Computed values

With r2SCAN on HSE06 geometries, we obtain for the complex formed by Na substituting for Mg and an interstitial H atom in magnesium oxide (MgO) (charge -1, spin 1/2, about C3v symmetry, nucleus: Mg with 6 O at 2.05 to 2.11 Å, 3.55 Å from the atom with the most spin, mean of 3 alike) (remark: this charge is never the stable one; the isotropic part lacks core polarization) an A_iso(²⁵Mg) of -0.59 MHz and an anisotropic ²⁵Mg hyperfine coupling constant b (A∥ = a + 2b) of -0.14 MHz.
Calculations on the Pd_Si defect 5.4 Å beneath the Sc-terminated (010) surface of ScSi (axis convention c < a < b) with BEEF-vdW on rescaled rev-vdW-DF2 geometries (remark: the same calculation in rev-vdW-DF2 missed its lab check on pure metals; run without spin, though it may be magnetic) yield an E_f(Pd_Si) with respect to solid Pd and Si of 0.60 eV.
With r²SCAN, we obtain for an interstitial Ga atom in Ta4N5 (tantalum nitride) (I4/m) a q_Bader(Ga) of 1.72 e, a magnetic moment on the Ga atom of 0 μB, a trace of the relaxation volume tensor of 6.0 Å³ and a minimum Ga-N distance of 2.08 angstrom.
With PBEsol ΔSCF on r2SCAN+rVV10 geometries, we obtain for a B atom (in BClH3N2; bonded to N and Cl, and to N of the surface) of the adsorbed product of the step N-BCl2* + N2H4 → N-BCl(NHNH2)* + HCl (earlier: BCl3 binds at N-H and loses Cl as HCl) on β-Si3N4 (0001) facet functionalized with NH2 at 6.0/nm² and NH at 6.0/nm² (surface coverage 0.67 nm⁻²) (remark: its lab check passed, but had no case like this; the product may have lower forms) a B 1s BE (vs. E_vac of the adsorbate-free surface, one-point calibration to experiment) of 195.19 eV.
With B2GP-PLYP-D3(BJ)//ωB97X-D3(BJ), we obtain for the gas-phase dissociative ionization e⁻ + Ga(SMe)3 → Ga(SMe)2 + SMe⁺ (rearranged) + 2 e⁻ (remark: not checked against measurements) an Eth (thermochemical, 0 K) of 11.26 eV.
Calculations on a Hf atom (bonded to 6 O at 1.98 to 2.22 Å; 2.0 Å from the defect's centre; at the interface) at an O vacancy with added 2 H (charge +4; 1.0 Å into the amorphous HfO2 from the interface) in a stack of a-HfO2-coated a-InGa3Zn2O8 with HSE06 ΔSCF (remark: atoms' shifts narrowly missed their lab check; one small model of the interface; includes a wider rearrangement of the stack; the passivant doesn't stay bonded at the defect; the frozen core made Hf's shifts 21% too large in test molecules) yield a Hf 4f chemical shift from the average binding energy in the bulk-like region of the amorphous HfO2 in the absence of the defect of 0.57 eV.
With r²SCAN, we obtain for an O atom (bonded to 3 Ga; 3.99 Å from the defect) at interstitial H (charge -1; as a hydroxyl; nearest metals Ga at 2.2 Å, Ga at 2.2 Å, Zn at 2.4 Å, Ga at 2.9 Å and Ga at 3.1 Å) in a-Ga-Zn-O (cation ratio Ga:Zn = 2:1) (remark: such values missed their lab check; a learned potential made the glass; metals trap two of the electrons) a ¹⁷O C_Q of 6.12 MHz and a quadrupolar asymmetry parameter ηQ of 0.45.
Calculations on Si2H6 on clean monoclinic HfO2(001) (coverage 0.95 × 10¹⁴ cm⁻², molecular state) with ωB97M-V//r2SCAN+rVV10 (remark: not checked against measurements; the surface is metastable, as it has a lower form; at best metastable, as a reacted form is lower in r2SCAN+rVV10; a bond of the surface opens) yield an adsorption energy, negative when adsorption is favourable of -1.62 eV.
Calculations on single-layer CuBiP2Se6 with the CuInP2S6 structure (homogeneous polarization reversal with the lattice held fixed) with LDA (remark: not checked against measurements) yield an energy barrier for polarization switching of 36.61 meV per 10-atom cell.
Calculations on the complex formed by Al substituting for Y and a vacant O site in cubic yttrium oxide (charge state +2, at the Y site coordinated by 6 O at 2.25–2.33 Å) with r²SCAN yield a QTAIM charge of a single O atom 1.7 Å away from the defect centre of -1.58 e, a QTAIM charge of a single O atom 1.8 Å away from the defect centre of -1.59 e, a QTAIM charge of a single O atom 2.6 Å away from the defect centre of -1.55 e, a QTAIM charge of a single Y atom 3.0 Å away from the defect centre of 2.17 e, a Bader charge of one O atom 3.0 Å from the defect center (lower value of the 2 types at that distance) of -1.56 e and an O QTAIM charge (single atom, 3.0 Å from the defect centre, higher-valued of 2 site types there) of -1.43 e.
With GGA-PBEsol, we obtain for cluster of 4 Nb atoms on Ta(110) (best structure from the search, no reaction with the substrate) (remark: the same calculation in r2SCAN+rVV10 missed its lab check) a per-atom dissociation energy of the supported cluster into isolated adatoms of 0.69 eV, an energy cost of splitting off one atom as an isolated adatom of 1.04 eV, a formation energy per atom relative to the bulk metal of 0.51 eV and a fragmentation energy into adsorbed clusters of 2 and 2 atoms of 1.16 eV.
With LAK on r2SCAN geometries, we obtain for a Ga atom (neighbours O at 1.86, 1.88, 1.90, 2.05 and 2.10 Å; nearest metal Zn at 3.08 Å; 4.56 Å from the defect) at an O vacancy with one H 3.7 Å away (charge 0; as H on metal; the missing O was bonded to 3 Ga; the metals nearest to the vacant site are Ga at 1.5 Å, Zn at 2.1 Å, Ga at 2.6 Å, Ga at 3.1 Å and In at 4.0 Å) in amorphous multicomponent oxide with In, Ga and Zn cations in a mole ratio of 1:4:1 (remark: not checked against measurements; a learned potential made the glass; the isotropic part lacks core polarization; this form is never the stable one in HSE06) a ⁶⁹Ga isotropic hyperfine coupling constant of 21.2 MHz, a ⁶⁹Ga principal hyperfine coupling (smallest in magnitude) of 20.1 MHz, a principal ⁶⁹Ga hyperfine coupling constant of intermediate magnitude of 20.6 MHz and a principal ⁶⁹Ga HFCC (largest in magnitude) of 22.7 MHz.
Calculations on the reaction Al(CH3)3* → Al(CH3)2* + CH3* on Al/Ni-terminated NiAl(110) precovered with 3.0 (EtCp) per nm² (slab cell with a surface area of 1.64 nm²) with RPBE//rev-vdW-DF2 (remark: it may split as it lands; the saddle has no imaginary mode on a rigid slab; the layer rearranges into a higher form than its reference, and a lower one may exist; the reactant is unbound in this method, so this means little) yield an activation barrier relative to the adsorbed reactant of 0.54 eV.
Calculations on a shorted Hf0.5Zr0.5O2-based FeCAP (Pca21 phase, (111) orientation) with Pt(111) electrodes (6 cation planes thick, ordered alloy, fcc Pt strained to fit the film, abrupt single-domain model, polarization counted from cubic fluorite, with 1/2 H added for each outermost cation at its top interface, polarized toward the top interface) with r2SCAN+rVV10 (remark: the same calculation in HSE06 missed its lab check; an electrode reconstructed) yield an EC − EF at the interface that the polarisation points away from of 2.39 eV, a Φn (P pointing toward the interface) of 2.15 eV, a p-type Schottky barrier with polarisation pointing away from the interface of 2.20 eV and a Schottky barrier for holes ΦBp (P toward the contact) of 2.43 eV.
Calculations on the gas-phase protolysis Ir(cod)Cp + HI → Ir(cod)I + CpH (cod: 1,5-cyclooctadiene) with PW6B95-D3(BJ)//ωB97X-D3(BJ) (remark: the same calculation in ωB97M-V missed its lab check on transition metals' reaction enthalpies) yield a ΔH_rxn at 298 K of 74.5 kJ/mol.
Calculations on CH3CH2I* → CH2CH2I* + H* on Ru(0001) at a precoverage of 1.3 COD per nm² (1.59 nm² cell, cod: 1,5-cyclooctadiene) with rev-vdW-DF2 (remark: the saddle is mainly another motion than the bond's breaking; a reactant or product has no intact minimum; further bonds break past the saddle) yield a C-H bond length in the transition state (breaking bond) of 1.15 angstrom, a magnitude of the TS imaginary frequency with the slab atoms held fixed of 105 cm^-1, a Q_ads^TS (Bader, net) of -0.10 e and a ZPE(TS) − ZPE(reactant state) of -0.07 eV.
Calculations on the reaction Ir(cod)(Cp)* → Ir(cod)* + (Cp)* on Ir(111) precovered with 7.4 O per nm² (1.61 nm² cell, cod: 1,5-cyclooctadiene) with harmonic transition-state theory on rev-vdW-DF2 (remark: this method missed its lab check on clean surfaces' barriers; any barrier to entering the layer is left out; DFT didn't follow the whole path; may be too fast, as any rise to the separated fragments isn't counted) yield a log10 of the reactive sticking probability at 300 °C, assuming no blocking by the layer of -7.6.
With r²SCAN, we obtain for an excess nitrogen atom in a-Ta50C25N25 (single supercell, most stable site, Ta neighbour distances 2.02, 2.06, 2.12, 2.27, 2.58 Å, ZPE-uncorrected) (remark: not checked against measurements; a cell of the glass isn't fully settled; a most stable site has a host atom moved to another place, and a lower one may have been missed; a learned potential made the glass) a ΔE_sol per atom from N2(g) at the lowest-energy site of -2.11 eV.
With DD-PBE0, we obtain for F at an interstitial site in amorphous In-Ga-Zn oxide (In:Ga:Zn = 1:1:2 at. ratio) (site where it relaxes to a fluoride ion in the -1 charge state, F coordinated to two In (2.19, 2.20 Å) and one Zn (2.27 Å), Fermi level at the CBM, referenced to ½F2) (remark: a learned potential made the glass; not checked against measurements; one site in one model) a defect formation energy E^f[X^q] for q = -1 of -3.89 eV.
Calculations on the second transition state of H3PO4-aided water attack on the SiBN model cluster Si(NH2)3-NHBH2 in aqueous solution (Si–N cleavage pathway) (3 further explicit waters, etchant at 1 mol/L, associative path; at this point: 2 H transfers) with B3LYP-D4/C-PCM yield a Si-N bond distance (bond to the leaving group) of 1.761 angstrom and a magnitude of the unstable-mode frequency of 528 cm^-1.
With r2SCAN+rVV10//rev-vdW-DF2, we obtain for the reaction SiF* → F* + Si* on Si-terminated HfSi(210) (axes b < c < a) (remark: the same calculation in rev-vdW-DF2 missed its lab check) an activation barrier relative to the adsorbed reactant of 0.19 eV.
Calculations on the band of the O-H stretch of OH bonded to three La (one mode per cell) at the reacting site after the step O-H* + O-HfCl3* → (O)2HfCl2* + HCl (earlier: HfCl4 binds at O-H and loses Cl as HCl) on La2O3(0001) (hexagonal, hydroxylated, 10.0 OH/nm²) (1.2 nm² per periodic cell) with rev-vdW-DF2 (remark: such values missed their lab check in r2SCAN+rVV10; one of several forms of this termination; the product may have lower forms) yield a harmonic vibrational frequency of 3682 cm^-1.
With LAK on r2SCAN geometries, we obtain for a Zn atom (neighbours O at 1.93, 2.00 and 2.01 Å; H at 1.82 Å; nearest metal Ga at 2.92 Å; 1.56 Å from the defect) at an O vacancy holding one H (charge 0; as H on metal; the missing O was bonded to 2 Ga and 1 Zn; nearest metals Zn at 1.6 Å, Ga at 2.0 Å, Ga at 2.6 Å, Ga at 3.2 Å and Zn at 3.2 Å) in a-Ga-Zn-O (cation ratio Ga:Zn = 1:2) (remark: a learned potential made the glass; it may ionize in a larger cell; this form is never the stable one in HSE06) a s-orbital spin population in the atom's PAW sphere of 0.004 electrons, a p spin population ρp inside the atom's PAW sphere of 0.003 electrons and an on-site d spin population (PAW sphere) of 0.001 electrons.
Calculations on an O atom (bonded to 3 Ga; 3.06 Å from the defect) at an O vacancy (charge +2; the missing O was bonded to 1 Ga and 3 Zn; nearest metals Ga at 2.0 Å, Zn at 2.1 Å, Zn at 2.7 Å, Zn at 2.8 Å and Ga at 3.4 Å) in amorphous multicomponent oxide with In, Ga and Zn cations in a mole ratio of 1:3:6 with r²SCAN (remark: such values missed their lab check; a learned potential made the glass) yield a ¹⁷O C_Q of 4.09 MHz and a quadrupolar asymmetry parameter ηQ of 0.48.
With RPBE, we obtain for V_O near the interface of orthorhombic HfO2 with its (100) face on amorphous SiO2 (1.9 Å into the amorphous SiO2 from interface 1, total charge 0, reaction: Si-Si + H2 → Si-H + H-Si) (remark: one path at one site in one model; may include a change elsewhere in the stack; the products have a lower arrangement; not checked against measurements) an EFS − E(site⁰) − E(H2, gas) of 1.23 eV.
With LAK on r2SCAN geometries, we obtain for an O atom (neighbours Ga at 1.89 Å (which has 3 O), Ga at 1.90 Å (4 O), Ga at 1.92 Å (4 O); 2.17 Å from the defect) at an O vacancy holding one H (charge 0; as H on metal; the missing O was bonded to 1 In and 2 Ga; nearest metals Ga at 1.7 Å, In at 1.9 Å, Ga at 2.3 Å, Ga at 3.3 Å and In at 3.4 Å) in amorphous In-Ga oxide (In:Ga = 1:5) (remark: a learned potential made the glass; this form is never the stable one in HSE06) a s-orbital spin population in the atom's PAW sphere of 0.009 electrons and a p spin population ρp inside the atom's PAW sphere of 0.050 electrons.
With r²SCAN, we obtain for Ag substituting for Zn in ordered Mg0.125Zn0.875Se (F-43m) (ordered-alloy cell, site 4b, Se coordination number 4, mean interatomic distance to these Se atoms 2.47 Å) a Bader charge of the Ag atom in charge state -1 of 0.30 e.
Calculations on an interstitial C atom in monoclinic zirconia (spin state with total moment 0 μB for defect charge +4 and 1 μB for defect charge +3, metastable form of the defect at charge +4) with DD-r2SCAN (remark: one charge is never the lowest (negative U)) yield a (4+/3+) CTL above the VBM of 3.08 eV and a (4+/3+) CTL below the CBM of 2.93 eV.
Calculations on Cl trapped at a vacancy of C in vanadium aluminum carbide (V2AlC) (P63/mmc) (Cl at a site neighboring 6 V) with r²SCAN yield a q_Bader(Cl) of -1.12 e and a volume of the Cl atom's Bader basin of 13.6 Å³.
With HSE06//r2SCAN+rVV10, we obtain for the reaction NH2(surface) + 1/2 Br2(g) → Br(surface) + 1/2 N2(g) + H2(g) on GaN(10-10) with NH2 singly capping each uppermost Ga and H singly capping each uppermost N, 2.0 NH2 per nm² of which are substituted by Br (0.99 nm² slab cell) (remark: not checked against measurements) a mean energy change of the reaction on going from zero to this coverage of -0.60 eV.
Calculations on the band of the symmetric C-H stretch of CH2 bonded to two C (one mode per cell) at the reacting site before the step O-Ru(EtCp)* + N2H4 → O-Ru(NHNH2)* + EtCpH (earlier: Ru(EtCp)(dmpd) binds at O-H and loses dmpd as Hdmpd; dmpd = 2,4-dimethylpentadienyl) on α-cristobalite SiO2(101) with a single-silanol density of 4.9 nm⁻² (1.6 nm² per periodic cell) with r2SCAN+rVV10 yield a mean internuclear distance r of the bonds taking part in the stretch of 1.099 angstrom and a Cartesian interatomic force constant along the bond of 28.2 eV/Å².
With r2SCAN+rVV10, we obtain for the reaction Ti(NMe2)3* → Ti(NMe2)2* + NMe2* (further dissociation; following Ti(NMe2)4 → Ti(NMe2)3* + NMe2*; the grafted Ti is bonded to three Al of the surface) on bare Al(111) facet (in-plane supercell area 1.10 nm²) (remark: not checked against measurements; a structure isn't fully relaxed) a ΔE_rxn of 0.81 eV.